{"compound": "niobium(IV) fluoride", "space_group": "I4/mmm", "method": "r2SCAN+rVV10+SOC", "DOS within ~0.2 eV of E_F [states/eV per atom]": 0.450}
{"compound": "CdZn4STe4", "space_group": "Imm2", "method": "SG4", "volume per atom [Å³ per atom]": 27.1}
{"compound": "vanadium(IV) sulfide", "space_group": "Pa-3", "method": "HSE06 hybrid DFT", "volume per atom [Å³ per atom]": 17.3}
{"compound": "MgAl2S4", "space_group": "P-42m", "method": "DFT (PBEsol)", "static dielectric constant ε_0": 7.5}